Computed values

Formula  Symmetry  System  Functional  Remark  Result  lab value
orthorhombic W2MoSi6  C222  (001) surface plane, film 6.6 angstroms in thickness  optB88-vdW  doubtful: it includes the strain energy of another functional's geometry  specific surface energy 2.14 J m⁻²  -
monoclinic YNbSe4  P2/m  Ti replacing Nb, on 1 of 4 sublattice sites  optB88-vdW  doubtful: it includes the strain energy of another functional's geometry  substitution energy -0.76 eV  -
hexagonal Si5C  P-6m2  neutral missing C atom, 36-atom supercell  LAK  -  density of states within about 0.4 eV of the Fermi energy 0.193 states/eV per atom  -
orthorhombic TiIrO4  Cmmm  (010) surface plane, film 13.1 angstroms in thickness  PBE  -  mean NN distance 1.949 Å; extent of the slab's atomic coordinates along the surface normal 12.34 Å; minimum distance between any two atoms 1.818 Å  -
tetragonal CoNiSi4  I41/amd  -  PBEsol  -  cell volume per atom 12.7 Å^3/atom  -
orthorhombic RhNi4  Immm  -  MACE-MPA-0 (machine-learned potential)  -  formation energy per atom 0.03 eV atom⁻¹  -
hexagonal HfRe2  P63/mmc  (10-10) surface plane, film 9.0 angstroms in thickness  optB88-vdW  doubtful: it includes the strain energy of another functional's geometry  specific surface energy 3.09 J m⁻²  -
tetragonal indium metal (In)  I4/mmm  -  PBE  -  density of states within about 0.4 eV of the Fermi energy 0.452 states/eV per atom  -
orthorhombic In2GaAs2Sb  Imm2  (100) surface plane, film 8.6 angstroms in thickness  HSE03  -  E_vac − E_CBM 3.69 eV  -
orthorhombic In3Ga2P3As2  Imm2  -  PBEsol  doubtful: the gap is so narrow that the bands may be inverted  conduction-band effective mass 0.03 m₀  -
Nb2Al5Ga  C222  -  PBE  -  cell volume per atom 15.9 Å^3/atom  -
orthorhombic ZrTi3N4  Cmmm  neutral missing N atom (next to 4 Ti and 2 Zr), 32-atom supercell  PBE  -  density of states within about 0.4 eV of the Fermi energy 0.423 states/eV per atom  -
CsTlClI  P4mm  (110) surface, 14.1 Å film  PBE  -  mean NN distance 3.198 Å; extent of the slab's atomic coordinates along the surface normal 10.55 Å; minimum distance between any two atoms 2.907 Å  -
orthorhombic disilver selenide (Ag2Se)  P212121  (100) surface plane, film 4.5 angstroms in thickness  PBEsol  -  mean NN distance 2.520 Å; extent of the slab's atomic coordinates along the surface normal 3.517 Å; minimum distance between any two atoms 2.485 Å  -
monoclinic hafnium titanate (HfTiO4)  P2/c  (001) surface plane, film 5.1 angstroms in thickness  PBE  -  mean NN distance 1.865 Å; extent of the slab's atomic coordinates along the surface normal 4.206 Å; minimum distance between any two atoms 1.789 Å  -
PbSiCTe  -  sheet  HSE06  doubtful  E_vac − E_CBM 3.56 eV  -
InGaAl2O6  R3  -  PBEsol  -  formation energy per atom -2.33 eV atom⁻¹  -
InAlN2  Pna21  (010) surface, 6.6 Å film  r2SCAN  -  computed minimum direct energy gap 1.675 eV  Al0.5In0.5N (alloy, wurtzite, P63mc): optical gap = 2.56 eV (film, sputtered on sapphire, degenerate n-type 10^20-10^21 cm-3, Burstein-Moss shifted)
ScGeSbTe4  -  neutral Te antisite on the Sb site in a sheet, supercell size: 28 atoms, reference: pure elements  vdW-DF  doubtful: it includes the strain energy of another functional's geometry  E_f -0.37 eV  -
monoclinic LaAlTa2O8  Cm  -  r2SCAN  doubtful  harmonic average of the effective mass of holes over crystal directions 2.858 m₀  -
rhombohedral In2CTe  R3m  (11-20) surface plane, film 8.0 angstroms in thickness  HSE06  -  E_vac − E_CBM 4.11 eV  -
SnGeO4  Pmn21  Si substituting for Sn, 1 in 4  PBEsol  doubtful  substitution energy -2.82 eV  -
Al2Cu  C2/m  (100) surface, 8.0 Å film  PET-MAD-S 1.6 (machine-learned potential)  -  specific surface energy 1.26 J m⁻²  -
tetragonal ZnInGaTe4  I-4  -  PBE  -  polycrystalline transverse sound velocity 1.723 km/s; Debye temperature from elastic constants 177.1 K  -
hexagonal MoSeTe  P-6m2  -  rev-vdW-DF2  -  computed largest gap near E_F 0.562 eV; computed E_LUMO − E_HOMO 0.562 eV  -
tetragonal CoNiSnSi  P4mm  (110) surface plane, film 6.8 angstroms in thickness  PET-OMat-S (machine-learned potential)  -  specific surface energy 0.77 J m⁻²  -
rhombohedral CuGaPCl  R3m  (11-20) surface plane, film 3.9 angstroms in thickness  PBE  -  mean NN distance 2.213 Å; extent of the slab's atomic coordinates along the surface normal 2.598 Å; minimum distance between any two atoms 2.183 Å  -
orthorhombic silicon(IV) oxide (SiO2)  Pna21  (100) surface plane, film 5.1 angstroms in thickness  Vashishta (force field)  doubtful: this method may have relaxed the cell to another structure than the given one  specific surface energy 0.42 J m⁻²  SiO2 (amorphous): mean surface energy = 0.259 J/m² (296 K, surface in air, HF solution calorimetry)
monoclinic In3Al2PAs4  Cm  Sn replacing As (site 1 of 4), on 1 of 12 sublattice sites  r2SCAN  doubtful: the moment doesn't fit the electron count, so bands are partly filled on this k-mesh  total magnetic moment per cell 0.557 μB; largest atomic spin magnetic moment 0.098 μB  -
hexagonal CdZn2Te3  P63mc  In replacing Zn (site 1 of 2), on 1 of 12 sublattice sites  PBEsol  -  computed E_LUMO − E_HOMO 0.000 eV  -
tetragonal BaCaPd4As4  I4/mmm  -  r2SCAN  -  density of states within about 0.4 eV of the Fermi energy 0.385 states/eV per atom; enthalpy of mixing ΔH_mix from the P4/mmm end members BaPd2As2 and CaPd2As2 25.30 meV per atom  -
hexagonal TaNbSe2Te2  P-6m2  -  PBE+D3(BJ)  doubtful  density of states within about 0.4 eV of the Fermi energy 0.796 states/eV per atom  -